First-principles data

tetragonal MgBaSi2O6 (P4/mmm) / r2SCAN+U / volume: 14.7 Å3/atom
La3CN (C2/m) / HSE06 / volume: 23.6 Å3/atom